1. rhombohedral Ba2Zn(BO3)2 in R-3m: r2SCAN EFG tensor eigenvalue Vzz for O -7.38 ×10²¹ V/m², EFG asymmetry parameter η at the O site 0.71, abs(CQ) for O 4.57 MHz, highest pure quadrupole resonance frequency of oxygen 1.27 MHz
2. rhombohedral Hf2GaC in R3m: r2SCAN occupation n_2p per C atom 3.3, carbon 2p band centre (filled states only, Fermi level at zero) -3.52 eV
3. rhombohedral NiSc2SnO6 in R3: r2SCAN+U B/G 2.36, longitudinal wave velocity 7.39 km s⁻¹, S-wave velocity VS 3.85 km s⁻¹, average sound velocity 4.31 km s⁻¹, Debye temperature TD 569 K, minimal lattice thermal conductivity (k_min) 1.7 W/m·K
4. tetragonal Au4InSn2Bi in I4/mmm: r2SCAN first-neighbor distance r(Au–In) 2.76 Å, first-neighbor distance r(Au–Sn) 2.86 Å, first-neighbor distance r(Au–Bi) 2.88 Å
5. HfRhAuZn in I-4m2: r2SCAN V/N 16 Å^3/atom
6. CoCrTe2 in P21/c: r2SCAN+rVV10 V/N 24 Å^3/atom
7. triclinic MgZn6Mn12O24 in P1: HSE06 calculated direct band gap 2.44 eV
8. orthorhombic GdMnGe2O7 in Cmme: r2SCAN+U average Bader charge of Gd 2.24 e, average Bader charge of Mn 1.87 e, average Bader charge of Ge 2.48 e, average Bader charge of O -1.30 e
9. cubic SrCu3Hf4O12 in Im-3: r2SCAN with spin–orbit coupling Cu orbital moment for magnetization along the a axis 0.045 μ_B
10. tetragonal CsTl2ZnF5 in I4/mcm: r2SCAN avg. Bader vol. (Cs) 32.2 Å3, avg. Bader vol. (Tl) 27.8 Å3, avg. Bader vol. (Zn) 11.0 Å3, avg. Bader vol. (F) 15.5 Å3
11. ScHfRu2 in P4/mmm: r2SCAN abs(CQ) for Hf 185 MHz, highest pure quadrupole resonance frequency of hafnium 39.6 MHz, EFG tensor eigenvalue Vzz for Ru -0.11 ×10²¹ V/m², EFG asymmetry parameter η at the Ru site 0.00, abs(CQ) for Ru 1.18 MHz, highest pure quadrupole resonance frequency of ruthenium 0.355 MHz
12. Sc2VRu3 in Cmmm: r2SCAN (remark: metallic, and in good metals electrons carry most of the heat) B/G 2.11, longitudinal wave velocity 6.11 km s⁻¹, S-wave velocity VS 3.29 km s⁻¹, average sound velocity 3.68 km s⁻¹, Debye temperature TD 441 K, minimal lattice thermal conductivity (k_min) 1.1 W/m·K
13. orthorhombic Ce4CmO9 in Imm2: r2SCAN+U V/N 15 Å^3/atom
14. monoclinic CaLaY2S4 in P2/m: r2SCAN real part of the dielectric function at 633 nm -3.0, ε″(633 nm) 2.0
15. Li2Mn(SO4)2 in P21/c: r2SCAN+U abs(CQ) for Mn 18.8 MHz, highest pure quadrupole resonance frequency of manganese 5.37 MHz, EFG tensor eigenvalue Vzz for S -0.69 ×10²¹ V/m², EFG asymmetry parameter η at the S site 0.69, abs(CQ) for S 1.16 MHz, highest pure quadrupole resonance frequency of sulfur 0.626 MHz
16. hexagonal CeAgPb in P63mc: r2SCAN ωp 0.49 eV, RMS Fermi velocity 2.49 ×10⁵ m/s, ρλ 557 ×10⁻¹⁶ Ω m², lowest Drude plasma frequency 0.37 eV, maximum plasma frequency 0.54 eV, best-axis ρλ 485 ×10⁻¹⁶ Ω m²